DFT results

Crystal, Space group, Case, Theory, Remark, m_e* [m_0]
CrSiTe₃ (chromium silicon telluride), #148, -, rev-vdW-DF2, -, 0.97
ZrSnSSe₃, #8, -, DFT (LDA), doubtful: the gap is so narrow that the bands may be inverted, 0.78
orthorhombic tin selenide, #62, "sheet, thickness of 2 layers", DFT (LDA), -, 0.13
TlBiSeTe, #160, -, DFT (PBE), doubtful: the gap is so narrow that the bands may be inverted, 0.10
ordered W₀.₅Mo₀.₅SSe, #6, -, GFN1-xTB (tight binding), doubtful: it relaxed to a cell whose proportions differ from the given one's by over 8%, 0.85
LaMnFeIr2As12, P-1, -, DFT (PBE), doubtful, 0.45
Hf4SnGeSi2O16, P-4m2, -, DFT (PBE), -, 0.70
ordered Cd₀.₂₅Zn₀.₇₅Se₀.₅S₀.₂₅Te₀.₂₅, #35, -, DFT (PBE), -, 0.09
ordered BaSe₀.₇₅S₁.₂₅, #1, -, DFT (LDA), doubtful, 0.25
In2SeS, P3m1, "sheet, 4 layers", PBE+D3, -, 0.17
beta-tellurium dioxide, -, "sheet, 1 ML", PBE+D3(BJ), -, 0.52
3R-molybdenum disulfide, -, "sheet, 1 ML", non-SCC DFTB+LJ (tight binding), -, 0.61
Ag8S3O, F-43m, -, DFT (LDA), -, 0.39
ordered In₀.₅Ga₀.₅S₀.₂₅Se₀.₇₅, #8, "sheet, thickness of 2 layers", r2SCAN+D3(BJ), -, 0.17
perovskite potassium zinc fluoride, #221, -, DFT (PBEsol), -, 0.44
alpha-germanium nitride, -, -, DFT (LDA), -, 0.28